Calculated properties

reaction Mo((CH3)3CN)N* → MoN* + (CH3)3CN* on Mo/N-terminated β-Mo2N(001) by RPBE//rev-vdW-DF2 (remark: the program warned about an electronic state) -> transition-state energy relative to the adsorbed reactant 1.30 eV
reaction CH4* → CH3* + H* on Al-terminated RuAl(100) precovered with 7.4 CH3 per nm², supercell area of 1.07 nm² by r2SCAN+rVV10//rev-vdW-DF2 (remark: the same calculation in rev-vdW-DF2 missed its lab check on clean surfaces' barriers; the layer rearranges into a higher form than its reference, and a lower one may exist) -> transition-state energy relative to the adsorbed reactant 1.73 eV, transition-state energy relative to the separately adsorbed products 1.13 eV, ETS relative to the gas-phase reactant 1.61 eV, transition-state energy relative to that on the clean surface, both referenced to the gas phase 0.21 eV
H-transfer step from adsorbed CH3CHCH2 to the Rh(211) surface, CH3CHCH2* → CH3CHCH* + H* by r2SCAN+rVV10//rev-vdW-DF2 (remark: the same calculation in rev-vdW-DF2 missed its lab check; the slab's lower magnetic state isn't used) -> transition-state energy relative to the adsorbed reactant 0.47 eV, ETS relative to the gas-phase reactant -1.49 eV
H-transfer step from adsorbed CH3CH2CH2CH2 to the Mo(110) surface, CH3CH2CH2CH2* → CH3CH2CH2CH* + H* by optB88-vdW//rev-vdW-DF2 (remark: the same calculation in rev-vdW-DF2 missed its lab check) -> transition-state energy relative to the adsorbed reactant 0.65 eV
the reaction C2H5* → C2H4* + H* on Sc/Si-terminated ScSi(010) (axes c < a < b) by rev-vdW-DF2 (remark: this method missed its lab check) -> transition-state energy relative to the adsorbed reactant 0.87 eV
the reaction cyclo[C(CHC)CH(O)CCHCHCH]* → cyclo[C(CHC)CCHCHCCH(O)]* + H* on Ru(10-15) by RPBE//rev-vdW-DF2 -> transition-state energy relative to the adsorbed reactant 0.77 eV
the reaction Ir(EtCp)(chd)* → Ir(cyclo[CH2CHCHCHCHCH])(EtCp)* + H* on Ir(111) precovered with 7.4 O per nm², 1.61 nm² cell, chd: 1,3-cyclohexadiene by r2SCAN+rVV10//rev-vdW-DF2 (remark: the same calculation in rev-vdW-DF2 missed its lab check on clean surfaces' barriers; includes a transfer of charge that depends on the cell, and is probably overstated; an adsorbed state may be short-lived) -> transition-state energy relative to the adsorbed reactant 0.39 eV
the reaction cyclo[CH2CH2CH2CH2CH2CH2CH2CH2]* → cyclo[CH2CH2CH2CH2CH2CH2CH2CH]* + H* on Si-terminated IrSi(011) (axes b < a < c) by RPBE//rev-vdW-DF2 (remark: the reactant is unbound in this method, so this means little) -> transition-state energy relative to the adsorbed reactant 1.03 eV
MoOI(ads) → MoO(ads) + I(ads) on hexagonal MoSi2(10-11) (Si termination) by rev-vdW-DF2 (remark: this method missed its lab check) -> transition-state energy relative to the adsorbed reactant 0.84 eV
*NiI2 → *NiI + *I on NiSi2(111) (Si-terminated) by rev-vdW-DF2 (remark: this method missed its lab check) -> transition-state energy relative to the adsorbed reactant 0.22 eV
C2H2* → CHC* + H* on Al/Ir-terminated IrAl(110) by r2SCAN+rVV10//rev-vdW-DF2 (remark: the same calculation in rev-vdW-DF2 missed its lab check) -> transition-state energy relative to the adsorbed reactant 1.72 eV, ETS relative to the gas-phase reactant -1.38 eV
reaction AlCpCl2* → AlCpCl* + Cl* on Al-terminated θ-CuAl2(001) by rev-vdW-DF2 (remark: this method missed its lab check; the saddle has no imaginary mode on a rigid slab) -> transition-state energy relative to the adsorbed reactant 0.40 eV, ETS relative to the gas-phase reactant -1.35 eV
the reaction CCHCHCO* → CHCHC* + CO* on Ni(111) by RPBE//rev-vdW-DF2 -> transition-state energy relative to the adsorbed reactant 0.53 eV
the reaction SiCl3CH3* → SiCl2CH3* + Cl* on W(110) by optB88-vdW//rev-vdW-DF2 (remark: the same calculation in rev-vdW-DF2 missed its lab check) -> transition-state energy relative to the adsorbed reactant 0.23 eV, ETS relative to the gas-phase reactant -0.46 eV
the reaction cyclo[CH2CH2CH2CH2CHCH]* → cyclo[CH2CH2CH2CHCHCH]* + H* on Si-terminated C54-TiSi2(111) by RPBE//rev-vdW-DF2 (remark: the reactant is unbound in this method, so this means little) -> transition-state energy relative to the adsorbed reactant 1.02 eV
dissociation of adsorbed SiH2Cl into adsorbed SiH2 and Cl on Ni/Si-terminated NiSi(010) (b < a < c setting) by rev-vdW-DF2 (remark: this method missed its lab check) -> transition-state energy relative to the adsorbed reactant 0.02 eV
surface reaction Al(CH2CHCH2)(C2H5)_ads → Al(C2H5)_ads + CH2CHCH2_ads at the Al/Rh-terminated (110) surface of RhAl by optB88-vdW//rev-vdW-DF2 (remark: the same calculation in rev-vdW-DF2 missed its lab check; a bond is so stretched that an adsorbate may be little more than its pieces) -> transition-state energy relative to the adsorbed reactant 0.19 eV
the reaction CHNH* → CH* + NH* on Si-terminated tetragonal WSi2(112) by rev-vdW-DF2 (remark: this method missed its lab check; the surface itself rearranges) -> transition-state energy relative to the adsorbed reactant 0.84 eV
surface reaction CHCHCH_ads → C2H2_ads + CH_ads at the N/Ti-terminated (100) surface of TiN by r2SCAN+rVV10//rev-vdW-DF2 (remark: the same calculation in rev-vdW-DF2 missed its lab check) -> transition-state energy relative to the adsorbed reactant 1.95 eV
*SiBrI2 → *SiBrI + *I on TaSi2(10-12) (Si-terminated) by r2SCAN+rVV10//rev-vdW-DF2 (remark: the same calculation in rev-vdW-DF2 missed its lab check) -> transition-state energy relative to the adsorbed reactant 0.07 eV
*Al(C2H5)2Br → *Al(C2H5)2 + *Br on Al3Ta(110) (Al-terminated) by r2SCAN+rVV10//rev-vdW-DF2 (remark: the same calculation in rev-vdW-DF2 missed its lab check; the top lies below the separated reactants or products) -> transition-state energy relative to the adsorbed reactant 0.43 eV, ETS relative to the gas-phase reactant -1.46 eV
elementary step SiClF3* → SiF3* + Cl* on the Si-terminated (011) surface of MnP-type RhSi (axes b < a < c) by RPBE//rev-vdW-DF2 (remark: the reactant is unbound in this method, so this means little) -> transition-state energy relative to the adsorbed reactant 1.00 eV
the reaction CH3NCH2* → CH3NCH* + H* on Si-terminated TiSi(210) (axes b < c < a) by r2SCAN+rVV10//rev-vdW-DF2 (remark: the same calculation in rev-vdW-DF2 missed its lab check) -> transition-state energy relative to the adsorbed reactant 0.79 eV, ETS relative to the gas-phase reactant -0.99 eV
SiHI3(ads) → SiI3(ads) + H(ads) on Ni-terminated δ-Ni2Si(100) (axes b < a < c) by r2SCAN+rVV10//rev-vdW-DF2 (remark: the same calculation in rev-vdW-DF2 missed its lab check; it probably has a faster way to split) -> transition-state energy relative to the adsorbed reactant 0.02 eV, ETS relative to the gas-phase reactant -2.59 eV
AlHF2* → AlHF* + F* on Al/Ni-terminated NiAl(110) by optB88-vdW//rev-vdW-DF2 (remark: the same calculation in rev-vdW-DF2 missed its lab check) -> transition-state energy relative to the adsorbed reactant 0.90 eV, ETS relative to the gas-phase reactant -0.95 eV
dissociation step *CH3CH(CH3)NC(CH3)(O)NC(CH3)CH3 → *CH3CH(CH3)NC(CH3)O + *CH3C(CH3)N on the (0001) facet of Co by r2SCAN+rVV10//rev-vdW-DF2 (remark: the same calculation in rev-vdW-DF2 missed its lab check) -> transition-state energy relative to the adsorbed reactant 0.06 eV
Al(Me-amd)(C2H5)2* dissociation into Al(Me-amd)(C2H5)* and C2H5* on Al/Sc-terminated Al3Sc(111), Me-amd: N,N'-dimethylacetamidinate by optB88-vdW//rev-vdW-DF2 (remark: the same calculation in rev-vdW-DF2 missed its lab check) -> transition-state energy relative to the adsorbed reactant 0.59 eV, ETS relative to the gas-phase reactant -0.94 eV
the reaction Al(C2H5)F* → Al(C2H5)* + F* on Al-terminated γ-TiAl(110) by rev-vdW-DF2 (remark: this method missed its lab check) -> transition-state energy relative to the adsorbed reactant 0.42 eV
O-transfer step from adsorbed CHC(O)CH2O to the Cu(111) surface, CHC(O)CH2O* → CH2C(CH)O* + O* by RPBE//rev-vdW-DF2 -> transition-state energy relative to the adsorbed reactant 1.09 eV
the reaction SiCl2I2* → SiCl2I* + I* on Co/Si-terminated CoSi(100) by r2SCAN+rVV10//rev-vdW-DF2 (remark: the same calculation in rev-vdW-DF2 missed its lab check; an adsorbed state has a lower form, perhaps behind a barrier; the slab's lower magnetic state isn't used) -> transition-state energy relative to the adsorbed reactant 0.21 eV
SiCl3* → SiCl2* + Cl* on Ru/Si-terminated RuSi(110) with the CsCl structure by rev-vdW-DF2 (remark: this method missed its lab check; the saddle is mainly another motion than the bond's breaking) -> transition-state energy relative to the adsorbed reactant 0.80 eV